Computed values

| Formula | Symmetry | Theory | Volume [Å³/atom] |
|---|---|---|---|
| ordered Ta0.5Nb0.5VO5 | Amm2, No. 38 | GGA-PBE | 16 |
| Al2BaO6Zr | R32, No. 155 | GGA-PBEsol | 11 |
| ClCsI2Pb | Pmmm, No. 47 | PET-OMAD-S (machine-learned potential) | 42 |
| InGe | F-43m | r²SCAN | 29 |